## ordered ZnSi0.25Ge0.75N2 (P1)
PET-MAD-S 1.6 (machine-learned potential) results
bulk modulus: 185 GPa

## Pt2PdNiSi4 (Pm)
PET-OMat-S (machine-learned potential) results
bulk modulus: 162 GPa

## HfZrGe2O8 (I-4m2)
SevenNet-l3i5+D3(BJ) (machine-learned potential) results
bulk modulus: 205 GPa

## ZrSn3Se2S6 (C2/m)
PET-MAD-S 1.6+D3(BJ) (machine-learned potential) results
bulk modulus: 36 GPa

## ordered Ge0.5Sn0.5O2 (P21/c)
MACE-MPA-0 (machine-learned potential) results
bulk modulus: 185 GPa

## Nb6InPb (Pm-3)
PET-MAD-S 1.6 (machine-learned potential) results
bulk modulus: 140 GPa

## Sc4AlInN6 (Cmmm)
PET-OMAD-S (machine-learned potential) results
bulk modulus: 193 GPa

## CuZnSe2 (R3m)
SevenNet-0 (machine-learned potential) results
bulk modulus: 60 GPa